## orthorhombic Pca2_1 HfO2 with La and Al on 6.25% and 6.25% of the cation sites and compensating V_O on 3.12% of the O sites, stress-free, one quasi-random Hf28La2Al2O62 cell
r²SCAN+rVV10 results
remark: not checked against measurements; the polar phase is strongly distorted
Hill-averaged bulk modulus: 192 GPa
Hill-averaged shear modulus: 83 GPa

## polar orthorhombic (Pca21) Hf0.5Zr0.5O2 with Y on 3.12% of the cation sites, Sc on 3.12% of the cation sites and compensating vacancies on 1.56% of the O sites, stress-free, one quasi-random Hf15Zr15YScO63 cell
HSE06 hybrid DFT results
remark: not checked against measurements
Hill-averaged bulk modulus: 210 GPa
Hill-averaged shear modulus: 106 GPa